Calculations on La₄COS₂ (P2/m) with HSE06 hybrid DFT yield a calculated electronic band gap of 0.00 eV. With HSE06 hybrid DFT, we obtain for V₅FrTe₈ (C2/m) a calculated electronic band gap of 0.00 eV. Calculations on Ru₃PaBa₄O₁₂ (Cm) with HSE06 hybrid DFT yield a calculated electronic band gap of 1.66 eV. Calculations on Na₈P₂S (C2/m) with HSE06 hybrid DFT yield a calculated electronic band gap of 1.11 eV. Calculations on ordered Sn₂Se₂.₅S₀.₅ (C2/m) with HSE06 hybrid DFT yield a calculated electronic band gap of 0.00 eV. Calculations on PdYBaS₃ (Cmcm) with r2SCAN meta-GGA yield a calculated electronic band gap of 0.00 eV. Experiment gives YLiF4 (I41/a) a band gap of 10.0 eV (scheelite). Calculations on scheelite YLiF₄ with HSE06 hybrid DFT yield a calculated electronic band gap of 10.33 eV. Calculations on Au₄AgBa₇ (Cm) with r2SCAN meta-GGA yield a calculated electronic band gap of 0.00 eV. With r2SCAN meta-GGA, we obtain for PtMgBaGe₂ (I4̄m2) a calculated electronic band gap of 0.00 eV. Calculations on InScMnS₃ (Pnma) with HSE06 hybrid DFT yield a calculated electronic band gap of 1.45 eV. Calculations on ScGaI4 (C2/m) with HSE06 hybrid DFT yield a calculated electronic band gap of 1.17 eV. Calculations on CaSr₂Cs₃Cl₉ (P3̄m1) with HSE06 hybrid DFT yield a calculated electronic band gap of 6.54 eV. With HSE06 hybrid DFT, we obtain for C₁₀H₁₀MnN₄O₁₀ (P2₁/c) a calculated electronic band gap of 3.38 eV. Calculations on BaHAsO4·H2O (Pbca) with r2SCAN meta-GGA yield a calculated electronic band gap of 4.96 eV. Calculations on La₂NIBr₂ (C2/m) with r2SCAN+rVV10 yield a calculated electronic band gap of 2.04 eV. With HSE06 hybrid DFT, we obtain for Cs2CaMgAs2 (Ibam) a calculated electronic band gap of 2.06 eV.